At the GGA-PBE level, the (11-20) AlBAs2 surface [R3m] (film thickness 7.4 Å) shows a γ_surf of 0.5 J m-2.
At the GGA-PBEsol level, the (110) V2W3 surface [C2/m] (film thickness 4.1 Å) shows a γ_surf of 3.5 J m-2.
At the SevenNet-l3i5 (machine-learned potential) level, the (10-10) surface of Zr3Te2S [R32] (3.7 Å film) shows a γ_surf of 0.7 J m-2.
At the GGA-PBE level, the (010) Zn4S2SeTe surface [Cm] (film thickness 8.1 Å) shows a γ_surf of 0.3 J m-2.
According to PET-MAD-S 1.6 (machine-learned potential), the (100) HfTiO4 surface [C2/m] (film thickness 10.1 Å) has a γ_surf of 1.2 J m-2.
At the GGA-PBEsol level, the (100) surface of Ga2Al3Sb5 [Imm2] (8.7 Å film) shows a γ_surf of 0.6 J m-2.
At the GGA-PBE level, the (010) surface of TiVSi4 [P2/c] (16.9 Å film) shows a γ_surf of 1.9 J m-2.
At the SevenNet-l3i5 (machine-learned potential) level, the (010) Mg2ZnO3 surface [C2/m] (film thickness 13.6 Å) shows a γ_surf of 1.7 J m-2.
At the r²SCAN level, the (11-20) MgInAlO4 surface [R3m] (film thickness 6.6 Å) shows a γ_surf of 1.4 J m-2.
At the optB88-vdW level, the (010) HfPtSi2 surface [Pmc2_1] (film thickness 6.8 Å) (remark: doubtful: it includes the strain energy of another functional's geometry) shows a γ_surf of 2.5 J m-2.
At the DFT-LDA level, the (111) surface of Sc [Fm-3m] (5.4 Å film) shows a γ_surf of 1.4 J m-2.
According to GGA-PBE, a (001)-oriented surface of galena (PbS) (film thickness 15.1 Å) has a γ_surf of 0.2 J m-2.
According to GGA-PBEsol, the (111) Mg2OsH6 surface [Fm-3m] (film thickness 15.3 Å) has a γ_surf of 0.5 J m-2.
According to GGA-PBE, the (101) L10 NiFe surface (film thickness 12.3 Å) has a γ_surf of 2.2 J m-2.
According to PET-OMat-S (machine-learned potential), the (10-10) PtTe surface [P6_3/mmc] (film thickness 18.3 Å) has a γ_surf of 0.3 J m-2.
At the PET-MAD-S 1.6 (machine-learned potential) level, the (110) CoSbO4 surface [Imma] (film thickness 6.3 Å) shows a γ_surf of 1.2 J m-2.
At the vdW-DF-cx level, the (010) In3GaSb4 surface [Cm] (film thickness 9.2 Å) (remark: doubtful: it includes the strain energy of another functional's geometry) shows a γ_surf of 0.5 J m-2.
According to PET-OMAD-S (machine-learned potential), the (010) Al5P2As3 surface [Cm] (film thickness 7.9 Å) has a γ_surf of 0.9 J m-2.
According to GGA-PBE, the (11-20) Li2ZnSi3 surface [P3m1] (film thickness 4.1 Å) has a γ_surf of 0.7 J m-2.
According to AM05, the (010) NbMo surface [Cmmm] (film thickness 4.6 Å) (remark: doubtful: it includes the strain energy of another functional's geometry) has a γ_surf of 2.8 J m-2.
According to GGA-PBEsol, the (110) Ta2CuAl surface [Pmmm] (film thickness 6.9 Å) has a γ_surf of 2.3 J m-2.
At the GGA-PBE level, the (010) Ca2AgSi surface [Amm2] (film thickness 7.8 Å) shows a γ_surf of 0.7 J m-2.
At the GGA-PBE level, the (100) CoPdSi2 surface [P2_1] (film thickness 4.6 Å) shows a γ_surf of 0.9 J m-2.
According to MACE-MPA-0 (machine-learned potential), the (010) WMo surface [Cmmm] (film thickness 4.4 Å) has a γ_surf of 2.8 J m-2.
At the PW91 level, the (001) B20 RhSn surface (film thickness 5.1 Å) (remark: doubtful: it includes the strain energy of another functional's geometry) shows a γ_surf of 0.8 J m-2.
At the GGA-PBE level, the (100) MgZnO2 surface [Cmmm] (film thickness 15.7 Å) shows a γ_surf of 2.7 J m-2.
At the PW91 level, the (001) rocksalt ScN surface [Fm-3m] (film thickness 4.5 Å) (remark: doubtful: it includes the strain energy of another functional's geometry) shows a γ_surf of 1.3 J m-2.
According to SCAN, the (11-20) Ga2Al3As5 surface [Cm] (film thickness 4.0 Å) (remark: doubtful: it includes the strain energy of another functional's geometry) has a γ_surf of 0.7 J m-2.
According to PBE+U, a (111)-oriented surface of cuprite (Cu2O) (film thickness 7.3 Å) has a γ_surf of 0.8 J m-2.
According to GGA-PBEsol, the (11-20) V2CSi surface [R-3m] (film thickness 5.7 Å) has a γ_surf of 2.6 J m-2.
At the GGA-PBE level, the (110) SiGeC2 surface [P4/mmm] (film thickness 8.5 Å) shows a γ_surf of 0.8 J m-2.
According to GGA-PBE, the (100) surface of CaSb2 [Cmcm] (4.6 Å film) (remark: doubtful: it includes the strain energy of another functional's geometry) has a γ_surf of 0.5 J m-2.